When the Co(0001)/Si₂N₂O(010) (sinoite structure) interface is calculated with r²SCAN+rVV10 with HSE06 band edges, the Schottky barrier Φn is 3.89 eV.